Simulation summary

Within PBEsol, NaBrF₂ in P6₃/mmc, no. 194 (at 8 GPa) is found to have a theoretical minimum direct band gap of 0.885 eV.

Hf2Se3S in P-3m1 was studied in rVV10, where its elastic constant C33 equals 42.09 GPa, its elastic constant C44 equals 10.55 GPa, its ω_max(Γ) of the simulation cell equals 275.3 cm^-1, its ΔH_mix relative to HfS₂ (P-3m1) and HfSe₂ (P-3m1) equals 3.076 meV/atom and its Poisson's ratio (Voigt–Reuss–Hill average) equals 0.234.

NbVN₂ in Imm2, no. 44 (+1.2% uniaxial strain along [001]) was studied in HSE06, where its theoretical electronic band gap equals 0.00 eV.

Within LDA, TaMnIrAl in F-43m, no. 216 (-0.75% uniaxial strain along [111]) is found to have an energy relative to the unstrained structure of 0.836 meV/atom and a tension-positive uniaxial stress of -2.648 GPa.

Within EAM (force field), Ti₃Pt in Pm-3n, no. 223 (+3% shear strain between [001] and [110]) (remark: without LO-TO splitting) is found to have a highest-frequency Γ mode without LO–TO splitting of 419 cm^-1.

NaZn2AlS4 in I-42m was studied in PBEsol, where its bulk elastic modulus equals 62 GPa.

TaMo3 in Immm was studied in PBEsol+DMFT, where its maximum PM-phase persistent d-shell moment equals 0.065 μ_B, its largest unscreened (instantaneous) d-shell local moment equals 1.755 μ_B and its mass enhancement factor equals 1.080.

CoPdSi₄ in R-3m, no. 166 was studied in HSEsol+SOC, where its electronic DOS in a window of about ±0.2 eV centered on the Fermi energy equals 0.147 states/eV per atom.

Within PET-OMat-S (machine-learned potential), SrCaO₄ in C2, no. 5 (-1.5% biaxial strain in the (001) plane) is found to have a lowest ω_opt(Γ) (< 0 if imaginary) of 126.3 cm^-1, a directionally averaged lattice thermal conductivity κ_L at 300 K of 5.200 W/mK and a mean κ_lat of the monoisotopic crystal at T = 300 K of 5.221 W/mK.

Within PBEsol, Pt₃Zn in P-6m2, no. 187 is found to have an intrinsic resistivity at 300 K of 9.1 μΩ·cm.

Within BLYP, V₄AuC₂S in P-6m2, no. 187 (remark: doubtful: it includes the strain energy of another functional's geometry) is found to have a formation energy per atom of -0.58 eV per atom.

Sr2OIBr in Ima2 was studied in r2SCAN+D3(BJ) (remark: doubtful: it includes the strain energy of another functional's geometry), where its ΔH_mix relative to Sr₂OI₂ (Ibam) and Sr₂OBr₂ (Ibam) equals 9.777 meV/atom.